Computed values

With HSE06, we obtain for B3 BeTe (+0.75% axial strain in the [001] direction) a calculated band gap of 2.68 eV. Measurements on unstrained BeTe (F-43m) find a band gap of 2.8 eV (indirect).

Calculations on monoclinic BaHBrCl [Pm] (+1% biaxial strain in (001), no Poisson relaxation) with GGA-PBEsol (remark: without LO-TO splitting) yield a highest-frequency Γ mode without LO–TO splitting of 4121 cm^-1.

Calculations on rhombohedral MgAl₂S₄ [R3̄m] with PBEsol+D3(BJ) (remark: without LO-TO splitting) yield a highest-frequency Γ mode without LO–TO splitting of 594 cm^-1.

With HSE06, we obtain for orthorhombic ZrTaNb₂N₄ [Pmm2] (remark: doubtful: it includes the strain energy of another functional's geometry) a formation energy per atom of -1.36 eV per atom.

Calculations on IrPtAl2 [Pmmm] with LDA yield a DOS near EF (about ±0.2 eV) of 0.251 states/eV per atom and a Fermi velocity averaged over the Fermi surface of 8.726 10⁵ m/s.

Calculations on orthorhombic MgHfZnGa [Pmmm] (+0.75% biaxial strain parallel to (010)) with r²SCAN+SOC yield a DOS near EF (about ±0.2 eV) of 0.311 states/eV per atom, a Fermi velocity averaged over the Fermi surface of 6.557 10⁵ m/s, an energy difference ΔE with respect to the unstrained lattice of 1.101 meV per atom and a mean in-plane stress σ∥ (positive = tensile) of 1.358 GPa.

Calculations on tetragonal CaZrIr₂ [P4/mmm] (-4.5% biaxial strain in (001), no Poisson relaxation) with SOGGA yield a DOS near EF (about ±0.2 eV) of 0.326 states/eV per atom, an energy difference ΔE with respect to the unstrained lattice of 84.30 meV per atom and a mean in-plane stress σ∥ (positive = tensile) of -17.69 GPa.

Calculations on orthorhombic InCl [Cmcm] with AFQMC yield an atomization energy per atom of 2.990 eV per atom. When InCl (P213) is measured, the cohesive energy is 2.95 eV per atom.

With HSE06, we obtain for RbScZnBr6 [P312] a lattice constant a of 6.871 Å, a lattice parameter c of 7.766 Å, a calculated density of 3.531 g cm⁻³, a nearest-neighbor distance averaged over all atoms of 2.733 Å and an average bond length from Br to its 2 closest atoms of 2.646 Å.

Calculations on monoclinic Sr₄GeSeI₂ [P2/m] with PBE0 yield a calculated lowest direct bandgap of 1.324 eV.

Calculations on tetragonal CsRb₂KS₂ [P4̄m2] with PBEsol+D3(BJ) yield a calculated lowest direct bandgap of 2.277 eV.

With HSE06, we obtain for tetragonal Nb₃IrPt₂ [P4/mmm] a calculated band gap of 0.00 eV.

Calculations on tetragonal ordered Sn₀.₂Si₀.₈C [I4̄m2] with GGA-PBEsol yield a θD^el of 881.1 K.

With r²SCAN, we obtain for tetragonal Si₇C [P4̄m2] (-1.6% biaxial strain parallel to (110)) a DOS near EF (about ±0.2 eV) of 0.028 states/eV per atom, an energy difference ΔE with respect to the unstrained lattice of 6.158 meV per atom and a mean in-plane stress σ∥ (positive = tensile) of -3.616 GPa.

Calculations on tetragonal Hf₃Zn₂In [P4/mmm] (+0.5% axial strain in the [001] direction) with r²SCAN yield a lattice constant a of 3.033 Å, a lattice parameter c of 12.35 Å, a calculated density of 11.42 g cm⁻³, a nearest-neighbor distance averaged over all atoms of 2.893 Å, a shortest bond length from In to its first coordination sphere of 3.033 Å and a maximum first-shell In–neighbour separation r_max of 3.178 Å.

With GGA-PBEsol, we obtain for monoclinic MgCuF₄ [P2₁/c] (remark: doubtful) a conduction-band effective mass of 4.90 m0.

With N12, we obtain for Rb2KTlBr4 [P2/m] a K0 of 14 GPa.

Calculations on TiSiC2 [P-4m2] with LDA yield a directionally averaged hole effective mass (harmonic mean) of 1.151 m0, a Voigt–Reuss–Hill shear modulus of 58.45 GPa, an E_Hill of 159.7 GPa, an elastic stiffness coefficient c11 of 373.6 GPa and an elastic stiffness coefficient c12 of 72.96 GPa.

With GGA-PBEsol, we obtain for hexagonal BaCuSn [P6̄m2] an elastic stiffness coefficient c13 of 27.03 GPa, an elastic stiffness coefficient c33 of 59.65 GPa, an elastic stiffness coefficient c44 of 18.65 GPa, a Poisson's ratio (Voigt–Reuss–Hill average) of 0.349, a longitudinal wave velocity of the polycrystalline aggregate of 3.268 km s⁻¹ and a polycrystalline transverse sound velocity of 1.572 km s⁻¹.

With GGA-PBEsol, we obtain for tetragonal FrNa₂AsS₄ [I4̄2m] (+0.75% biaxial strain parallel to (100)) a calculated lowest direct bandgap of 2.050 eV.

With GGA-PBEsol, we obtain for Cd4MgS4Te [I-4m2] (remark: doubtful) an average electronic part of the relative permittivity of 6.576, an isotropic average of the lattice thermal conductivity tensor at 300 K of 3.662 W/m-K, a κL perpendicular to c at 300 K of 4.426 W/m-K, an orientation-averaged phonon thermal conductivity at 300 K for isotopically pure material of 3.745 W/m-K and a n_avg (long-wavelength limit, mean over directions) of 2.564.

Calculations on orthorhombic Na₄Au₂PAs [Amm2] with PBEsol+D3(BJ)-ATM+SOC yield a formation energy per atom of -0.46 eV per atom.

With GGA-PBEsol, we obtain for hexagonal NiSnO₂ [P6₃/mmc] (remark: not the ground state; doubtful) a lowest q = 0 optical phonon frequency ν_opt (minus sign if imaginary) of 27.02 cm^-1.

Calculations on cubic IrPd₇ [Fm3̄m] with GGA-PBEsol yield a calculated band gap of 0.00 eV.

With TASK, we obtain for orthorhombic Li₃RhO₄ [Cmmm] a maximum local spin moment of 1.076 μ_B.

Calculations on tetragonal AgMg₂AlS₄ [I4̄2m] with WC (remark: doubtful: it includes the strain energy of another functional's geometry) yield a formation energy per atom of -1.13 eV per atom.

With LDA, we obtain for trigonal Zr₂TiVN₄ [P3m1] (constrained to the Zr₂TiNbN₄ lattice) a DOS near EF (about ±0.2 eV) of 0.558 states/eV per atom.

With HSE06, we obtain for theta-Al₂O₃ (+1.6% axial strain in the [100] direction) a calculated lowest direct bandgap of 6.806 eV. Experiment gives unstrained Al2O3 (α, R-3c) a band gap of 8.8 eV (direct).

With SG4, we obtain for orthorhombic ordered Sn₀.₂₅Si₀.₇₅ [Cmcm] a DOS near EF (about ±0.2 eV) of 0.211 states/eV per atom.

Calculations on MgGaP [P4/nmm] with GGA-PBEsol yield an atomic volume of 19.0 Å³/atom.

With PET-MAD-S 1.6 (machine-learned potential), we obtain for RaMgSbH [P3m1] a lowest q = 0 optical phonon frequency ν_opt (minus sign if imaginary) of 71.91 cm^-1.

With LDA, we obtain for Ti2MoPd [P4/mmm] an atomic volume of 14.8 Å³/atom.